Computed values

* Td-NbIrTe4 (space group Pmn21): r2SCAN+rVV10 elongation of the Wulff polyhedron 1.33, flatness of the equilibrium crystal habit 2.78, dominant facet family's share of the equilibrium crystal shape (ECS) area 53 %, mean surface energy of the equilibrium morphology 0.40 J/m^2, nanoparticle formation energy (size 5 nm) -0.361 eV atom⁻¹, equilibrium crystal shape (ECS) sphericity Ψ 0.74